{"compound": "Hf6AlAs2", "space_group": "P-62m", "system": "(10-10) surface, 6.3 Å film", "method": "DFT (r2SCAN)", "density of states within about 0.2 eV of the Fermi energy [states/eV per atom]": 1.047}
{"compound": "SnHgS2", "space_group": "P-1", "method": "TM", "density of states within about 0.2 eV of the Fermi energy [states/eV per atom]": 0.345}
{"compound": "Au5Ag6Ga", "system": "(001) film, about 12 Å thick ({110} on the underlying tetragonal axes), with Li for the outermost Ag", "method": "HSEsol", "remark": "doubtful", "density of states within about 0.2 eV of the Fermi energy [states/eV per atom]": 0.275}
{"compound": "(11-20)-oriented Au5CuSn6 surface", "space_group": "P-31m", "system": "t_film = 11.2 Å", "method": "hybrid DFT (HSE06)", "density of states within about 0.2 eV of the Fermi energy [states/eV per atom]": 0.334}
{"compound": "MoRu2Al", "system": "thin film exposing the (110) face, ca. 8 Å thick, outermost ruthenium exchanged for copper", "method": "DFT-PBEsol", "density of states within about 0.2 eV of the Fermi energy [states/eV per atom]": 0.681}
{"compound": "(100)-oriented Ba3Pd2Ga2 surface", "space_group": "Immm", "system": "t_film = 8.7 Å", "method": "WC", "density of states within about 0.2 eV of the Fermi energy [states/eV per atom]": 0.675}
{"compound": "HfMoN", "space_group": "P4/nmm", "method": "OFR2", "density of states within about 0.2 eV of the Fermi energy [states/eV per atom]": 0.390}
{"compound": "FeCo3Pd2", "space_group": "P-3m1", "system": "(10-10) surface, 9.1 Å film", "method": "hybrid DFT (HSE06)", "density of states within about 0.2 eV of the Fermi energy [states/eV per atom]": 0.301, "spin polarization near the Fermi level [%]": -22.96, "highest spin moment of any atom [μ_B]": 3.186}
{"compound": "(010)-oriented Ta2Mo2C3 surface", "space_group": "C2/m", "system": "t_film = 6.2 Å", "method": "hybrid DFT (HSE06)", "density of states within about 0.2 eV of the Fermi energy [states/eV per atom]": 0.435}
{"compound": "(010)-oriented Y2Hf2N3 surface", "space_group": "C2/m", "system": "t_film = 5.0 Å", "method": "DFT (r2SCAN)", "density of states within about 0.2 eV of the Fermi energy [states/eV per atom]": 0.623}
{"compound": "(110)-oriented HfAu2Zn surface", "space_group": "Fm-3m", "system": "t_film = 9.2 Å", "method": "r²SCAN+SOC", "density of states within about 0.2 eV of the Fermi energy [states/eV per atom]": 0.524}
{"compound": "(11-20)-oriented VW2CN2 surface", "space_group": "P-6m2", "system": "t_film = 8.5 Å", "method": "hybrid DFT (HSE06)", "density of states within about 0.2 eV of the Fermi energy [states/eV per atom]": 0.338}
{"compound": "Hf2Au3", "system": "thin film exposing the (110) face, slab thickness of about 7 Å", "method": "rev-vdW-DF2", "density of states within about 0.2 eV of the Fermi energy [states/eV per atom]": 0.833}
{"compound": "La2SnSe5", "system": "thin film exposing the (100) face, thickness: approx. 12 Å, indexing: ordered cell, substitution: S for outermost Se", "method": "rev-vdW-DF2", "density of states within about 0.2 eV of the Fermi energy [states/eV per atom]": 0.139}
{"compound": "TiPt2Zn2", "space_group": "C2/m", "system": "(110) surface, 9.8 Å film", "method": "hybrid DFT (HSE06)", "density of states within about 0.2 eV of the Fermi energy [states/eV per atom]": 0.490}
{"compound": "(100)-oriented CaMgIn surface", "space_group": "Pnma", "system": "t_film = 7.7 Å", "method": "DFT (LDA)", "density of states within about 0.2 eV of the Fermi energy [states/eV per atom]": 0.630}
{"compound": "(11-20)-oriented NiTe surface", "space_group": "R3m", "system": "t_film = 10.3 Å", "method": "optB88-vdW", "density of states within about 0.2 eV of the Fermi energy [states/eV per atom]": 0.616}
{"compound": "InAu2Sb", "space_group": "R-3m", "system": "(11-20) surface, 4.2 Å film", "method": "PBEsol+D3", "remark": "doubtful", "density of states within about 0.2 eV of the Fermi energy [states/eV per atom]": 0.332}
{"compound": "Ti2W", "space_group": "P21/m", "system": "(010) surface, 11.2 Å film", "method": "DFT (r2SCAN)", "density of states within about 0.2 eV of the Fermi energy [states/eV per atom]": 1.215}
{"compound": "Ge3Te4", "space_group": "R-3m", "system": "sheet, 2 layers", "method": "DFT (LDA)", "remark": "doubtful", "density of states within about 0.2 eV of the Fermi energy [states/eV per atom]": 0.619}
{"compound": "ZrFeSb", "space_group": "P63mc", "system": "(10-10) surface, 11.2 Å film", "method": "GAM", "density of states within about 0.2 eV of the Fermi energy [states/eV per atom]": 0.873, "spin polarization near the Fermi level [%]": -50.04, "highest spin moment of any atom [μ_B]": 2.965}
{"compound": "(010)-oriented Y3Ni2Si2 surface", "space_group": "Immm", "system": "t_film = 10.1 Å", "method": "hybrid DFT (HSE06)", "density of states within about 0.2 eV of the Fermi energy [states/eV per atom]": 0.637}
{"compound": "RhIn2", "space_group": "Fm-3m", "system": "(110) surface, 11.1 Å film", "method": "DFT-PBEsol", "density of states within about 0.2 eV of the Fermi energy [states/eV per atom]": 0.520}
{"compound": "(0001)-oriented W3Mo2 surface", "space_group": "R-3m", "system": "t_film = 9.1 Å", "method": "MS-PBEl", "density of states within about 0.2 eV of the Fermi energy [states/eV per atom]": 0.662}
{"compound": "Ba2CaTaO6", "space_group": "C2/m", "system": "(010) surface, 5.9 Å film", "method": "HISS", "density of states within about 0.2 eV of the Fermi energy [states/eV per atom]": 0.620}
{"compound": "(10-10)-oriented Sc2ZrO surface", "space_group": "P6_3/mmc", "system": "t_film = 10.9 Å", "method": "r²SCAN+D3(BJ)", "density of states within about 0.2 eV of the Fermi energy [states/eV per atom]": 0.968}
{"compound": "(10-11)-oriented Ta12Cr surface", "space_group": "R-3m", "system": "t_film = 13.8 Å", "method": "hybrid DFT (HSE06)", "density of states within about 0.2 eV of the Fermi energy [states/eV per atom]": 0.589}
{"compound": "CaRhIrSn2", "space_group": "P4/nmm", "system": "(100) surface, 6.6 Å film", "method": "vdW-DF3-opt1", "density of states within about 0.2 eV of the Fermi energy [states/eV per atom]": 0.517}
{"compound": "(100)-oriented Fe5Ga surface", "space_group": "C2/m", "system": "t_film = 10.4 Å", "method": "hybrid DFT (HSE06)", "density of states within about 0.2 eV of the Fermi energy [states/eV per atom]": 0.305, "spin polarization near the Fermi level [%]": -12.58, "highest spin moment of any atom [μ_B]": 3.135}
{"compound": "RhAg2Zn5", "space_group": "I4/mmm", "system": "(100) surface, 7.8 Å film", "method": "DFT (LDA)", "remark": "doubtful", "density of states within about 0.2 eV of the Fermi energy [states/eV per atom]": 0.251}
{"compound": "(100)-oriented YZrGe surface", "space_group": "P4/nmm", "system": "t_film = 12.4 Å", "method": "HSE12s", "density of states within about 0.2 eV of the Fermi energy [states/eV per atom]": 0.754}
{"compound": "ScPtAl", "space_group": "Pnma", "system": "(001) surface, 3.8 Å film", "method": "hybrid DFT (HSE06)", "density of states within about 0.2 eV of the Fermi energy [states/eV per atom]": 0.512}